HSE06-D3(BJ)//r²SCAN+rVV10 with a CCSD(T) cluster correction gives the reaction Ga(CH3)2* + H* → GaCH3* + CH4(g) (elimination from an adsorbed fragment; the group's CH3 leaves with the other site's H, and its Ga atom bonds to that site) at two bonded surface atoms (Si-Ga(CH3)2 and Si-H) on otherwise saturated H/Si(110) surface (1.25 nm² supercell) (remark: not checked against measurements) an energy barrier of 2.37 eV and a back-reaction barrier from the surface-bound products of 1.38 eV.
HSE06-D3(BJ)//r²SCAN+rVV10 with a ωB97M-V cluster correction gives the reaction PCl3(g) → PCl2* + Cl* (dissociative adsorption) at the two atoms of one dimer (bare Ge and bare Ge) on otherwise H-terminated Ge(001)-(2×1) (2.56 nm² surface cell) (remark: r2SCAN+rVV10 missed its lab check on barriers; a higher saddle may lie on the way) an E_a (relative to the adsorbed state) of 0.85 eV, an E_TS relative to separated reactants of -0.04 eV, an activation energy for the back reaction of 2.44 eV and a maximum uphill energy along the reaction pathway, from any state to any later one of 0.85 eV.
r²SCAN+rVV10 predicts that the etch step (*O)2SiF2 + H(g) → (*O)SiHF2 + *O• (H• breaking the Si-O back bond, from the Si side; once the site has reacted with 1 HF) on SiO2 (amorphous, OH surface density 4.1/nm²) (initial bonds (Å) of one Si at the site: F 1.57, F 1.58, O 1.60, O 1.61, bond broken: 1.61 Å, cell area: 1.45 nm²) (remark: this method missed its lab check on barriers; a lower path may exist; one patch of a glass that a learned potential made; one site of one small amorphous model; semilocal DFT tends to lower or remove radicals' barriers; the saddle may be that of another motion; the surface is metastable, as it has a lower form) has a forward barrier from the adsorbed state of 2.26 eV, a TS energy relative to isolated reactants of 2.15 eV, a reverse activation barrier measured from an intermediate state of 0.23 eV and a largest energy rise from any state to a later one on the reaction profile (overall barrier) of 2.26 eV.
r²SCAN+rVV10 predicts that the ligand transfer F* + Ga(NMe2)3 → NMe2* + GaF(NMe2)2, which hands NMe2 to a top Si atom (originally bonded to 3 N and 1 F) on (0001) face of beta-Si3N4 bearing 6.0 fluorine atoms and 6.0 NH per square nanometer (1.50 nm² surface cell) (remark: this method missed its lab check on barriers) has an activation energy E_a, referenced to the adsorbed state of 1.05 eV, a transition state energy with respect to the separated reactants of 0.36 eV, an activation energy of the reverse reaction, measured from an intermediate of 0.74 eV and an overall activation barrier including product desorption (maximum energy increase from any state to a subsequent one) of 1.05 eV.
r²SCAN+rVV10 predicts that the reaction GeCl3* + H* → GeCl2* + HCl(g) (elimination from an adsorbed fragment; the group's Cl leaves with the other site's H) at neighbouring atoms of two dimers in one row (Ge-GeCl3 and Ge-H) on otherwise H-terminated Si(001)-(2×1) (2.36 nm² supercell) (remark: not checked against measurements) has an energy barrier of 2.19 eV.